Q: What does mBEEF give for MgCu2SiSTe3 (Cm, monoclinic)?
A: The mh* (harmonic average over directions) is 0.392 m0.